hybrid DFT (HSE06) predicts that tetragonal intermetallic Mg2Sc2Cu in I4/mmm (remark: doubtful: the average over energy may be far from the value at the Fermi level itself, and can even change the other way) has an average DOS within approximately ±0.4 eV of the Fermi level of 0.512 states/eV per atom.
r2SCAN+D3(BJ) gives a Ta_Mo⁰ center in hexagonal vanadium molybdenum tantalum sulfide (VMo2TaS8) in P-6m2 (supercell of 36 atoms) an average DOS within approximately ±0.4 eV of the Fermi level of 0.283 states/eV per atom, a spin polarization ratio near the Fermi energy of -16.32 %, a total spin magnetic moment of the cell of 5.16 Bohr magnetons and a largest local magnetic moment (spin contribution) of 1.093 Bohr magnetons.